Q: What does r²SCAN give for diffusion of Cu along the (112̄4)[11̄00] symmetric tilt GB in hcp Ru (remark: this method missed its lab check)?
A: The ΔE_seg (reference: most stable solute site in bulk Ru, negative = segregation favored) is -0.59 eV.